Formula & Symmetry & Theory & Lattice constant a [Å] & Unit cell dimension c [Å] \\
\hline
Mo5CuAl2 & P-4m2 & DFT-r2SCAN & 4.877 & 5.021 \\